First-principles data

Q: What does r2SCAN give for a neutral vacancy on the Ge sublattice (VGe) (site 2 of 2) in SnSi3C2Ge2 [P3m1, #156] (supercell of 32 atoms)?
A: The DOS within ~0.4 eV of E_F is 0.166 states/eV per atom.

Q: What does optB88-vdW give for a 2D slab of Cu2CrS4 [I-42m, #121] (3-layer)?
A: The electron affinity is 5.3 eV.

Task: estimate the LDA result for the (100) surface of BaWFeP2 [I-4m2] (3.8 Å film).
Answer: electron work function 4.4 eV

Q: What does HSE06 give for K2HfTeO6 [Fm-3m, #225]?
A: The calculated largest gap near E_F is 4.367 eV and the calculated E_LUMO − E_HOMO is 4.367 eV.

Task: estimate the vdW-DF3-opt1 result for BaMg2PtAu [I4mm, #107].
Answer: DOS within ~0.2 eV of E_F 0.420 states/eV per atom

Q: What does PBEsol give for a Hf6In2S(111) slab [Fm-3m, #225] (15.8 Å thick)?
A: The electron work function is 4.1 eV.

Q: What does HISS give for a Zr5Ag(101) slab [P4/mmm, #123] (12.2 Å thick) (remark: doubtful: it includes the strain energy of another functional's geometry)?
A: The specific surface energy is 1.8 J/m^2.

Task: estimate the r2SCAN+rVV10 result for a Co-for-Cu substitution (CoCu) (site 1 of 2) in enargite-type Cu3SbS4 (substituted fraction x = 1/12) (remark: doubtful: it includes the strain energy of another functional's geometry).
Answer: substitutional energy 0.5 eV